Simulation summary

Compound; Symmetry; Functional; Remark; Magnetic moment [μB per atom]
Ba2RhH4; I4/mmm; r²SCAN+rVV10; the magnetic order is undecided; 0.05
CaP; P-62m; r2SCAN; -; 0.00
CsI3; Pnma; r²SCAN+rVV10; -; 0.00
Ni2GaAl2Ge; P-4m2; r2SCAN; -; 0.00
Lu3Al2F15; R-3c; r2SCAN; -; 0.00
TaSeF3; Cmc2_1; r²SCAN+rVV10; -; 0.00
HfSiSe; P4/nmm; r²SCAN+rVV10; -; 0.00
TiH; Fm-3m; PBEsol; -; 0.00